First-principles data

formula	space group	method	result
MgPtAl2	Cmcm	r²SCAN	unscreened free-electron (Drude) plasma energy 6.15 eV; minimum Drude plasma frequency over polarization directions 4.38 eV; lowest volume plasmon energy E_p 17.61 eV; plasmonic figure of merit −ε′/ε″ at 633 nm 0.89; solar absorptance at zero transmittance 33 %; daylight transmittance of a 10 nm film 39 %
ZrRh3Ge2	P6_3/mmc	r²SCAN	unscreened free-electron (Drude) plasma energy 3.77 eV; minimum Drude plasma frequency over polarization directions 2.13 eV; lowest volume plasmon energy E_p 20.51 eV; solar absorptance at zero transmittance 48 %; daylight transmittance of a 10 nm film 27 %; spectral width of the indefinite-permittivity range 0.00 eV